tetragonal AlScY2N4 (I-4m2, tetragonal) | DFT-HSE06 | onset of strong absorption (10 per μm): 2.324 eV | reflectance at 589 nm: 27.13 % | refractive index at 589 nm: 3.160 | extinction coefficient at 589 nm: 0.203 | refractive index at 193 nm: 2.588 | extinction coefficient at 193 nm: 1.302
Zn2CuGaSe4 (Fmm2) | DFT-PBEsol | onset of strong absorption (10 per μm): 1.946 eV | reflectance at 589 nm: 34.41 % | refractive index at 589 nm: 3.617 | extinction coefficient at 589 nm: 0.861 | refractive index at 193 nm: 1.985 | extinction coefficient at 193 nm: 2.377
orthorhombic Mg2PN3 (Cmc21, orthorhombic), uniaxial strain ∥ [001]: -0.75% | DFT-r2SCAN | onset of strong absorption (10 per μm): 5.674 eV | reflectance at 589 nm: 11.50 % | refractive index at 589 nm: 2.026 | extinction coefficient at 589 nm: 0.000 | refractive index at 193 nm: 2.683 | extinction coefficient at 193 nm: 0.492
4H-tin(IV) sulfide (P63mc, hexagonal), uniaxial strain ∥ [11-20]: -2% | HSE06+D3 | onset of strong absorption (10 per μm): 3.792 eV | reflectance at 589 nm: 20.36 % | refractive index at 589 nm: 2.645 | extinction coefficient at 589 nm: 0.000 | refractive index at 193 nm: 2.867 | extinction coefficient at 193 nm: 1.846; vs experiment: unstrained SnS2 (CdI2 type, P-3m1): refractive index 2.72 (single crystal, at 2100 nm, in the basal plane, 300 K, reflectivity)